DFT results

According to scalar-relativistic LDA, a single gas-phase pair of neutral Li and Cr atoms (zero of energy at infinitely separated atoms, lowest electronic state obtained) (remark: not checked against measurements) has an interatomic potential at 0.7 Å of 65.99 eV, an interatomic potential at 0.8 Å of 40.38 eV, an interatomic potential at 0.9 Å of 24.78 eV, an interatomic potential at 1 Å of 15.56 eV, an interatomic potential at 1.1 Å of 10.26 eV and an interatomic potential at 1.2 Å of 7.133 eV.